DFT results

Task: estimate the HSE06 result for TaSc2LiO6 (#146).
Answer: E_f -3.2 eV/atom

Task: estimate the PBEsol result for Zn2K3F7 (#139).
Answer: E_f -2.6 eV/atom